[r2SCAN+rVV10] Pb₄OSe₃ (space group Pmmn): electron density-of-states effective mass = 0.66 m_0, lightest principal electron mass = 0.15 m_0, heaviest principal electron mass = 8.48 m_0, interband spacing to the next-higher band at the electron band edge = 0.22 eV, hole density-of-states effective mass = 1.47 m_0, minimum eigenvalue of the hole effective-mass tensor = 0.23 m_0
[r2SCAN+rVV10] In₂TeSe₂ (space group I4₁md): electron density-of-states effective mass = 0.20 m_0, lightest principal electron mass = 0.20 m_0, heaviest principal electron mass = 0.21 m_0, interband spacing to the next-higher band at the electron band edge = 0.56 eV, hole density-of-states effective mass = 2.82 m_0, minimum eigenvalue of the hole effective-mass tensor = 1.96 m_0
[r2SCAN+rVV10] CrSBr (space group Pmmn): electron density-of-states effective mass = 3.46 m_0, lightest principal electron mass = 0.23 m_0, heaviest principal electron mass = 33.42 m_0, interband spacing to the next-higher band at the electron band edge = 0.00 eV, hole density-of-states effective mass = 0.87 m_0, minimum eigenvalue of the hole effective-mass tensor = 0.50 m_0
[r2SCAN+D4] tetragonal Ag₂HgI₄: electron density-of-states effective mass = 0.28 m_0, closest approach in energy of the next band to the lowest conduction band in the vicinity of the CBM = 2.15 eV, lightest principal electron mass = 0.29 m_0, heaviest principal electron mass = 0.31 m_0, interband spacing to the next-higher band at the electron band edge = 2.27 eV, hole density-of-states effective mass = 1.91 m_0
[r2SCAN+rVV10] SrHfSeS2 (space group Pnma): electron density-of-states effective mass = 0.64 m_0, lightest principal electron mass = 0.25 m_0, heaviest principal electron mass = 1.44 m_0, interband spacing to the next-higher band at the electron band edge = 0.31 eV, hole density-of-states effective mass = 0.74 m_0, minimum eigenvalue of the hole effective-mass tensor = 0.29 m_0
[DFT-r2SCAN] monoclinic CaGe₂O₅: electron density-of-states effective mass = 0.36 m_0, lightest principal electron mass = 0.35 m_0, heaviest principal electron mass = 0.39 m_0, interband spacing to the next-higher band at the electron band edge = 2.54 eV, hole density-of-states effective mass = 6.00 m_0, minimum eigenvalue of the hole effective-mass tensor = 1.83 m_0
[DFT-r2SCAN] Sb2OS2 (space group P4/nmm): electron density-of-states effective mass = 2.84 m_0, lightest principal electron mass = 0.17 m_0, heaviest principal electron mass = 4.92 m_0, interband spacing to the next-higher band at the electron band edge = 0.07 eV, hole density-of-states effective mass = 0.50 m_0, minimum eigenvalue of the hole effective-mass tensor = 0.04 m_0
[r2SCAN+rVV10] Cs₃AuSn₄ (space group Pmmn): electron density-of-states effective mass = 1.07 m_0, lightest principal electron mass = 0.39 m_0, heaviest principal electron mass = 1.11 m_0, interband spacing to the next-higher band at the electron band edge = 0.00 eV, hole density-of-states effective mass = 2.32 m_0, minimum eigenvalue of the hole effective-mass tensor = 0.18 m_0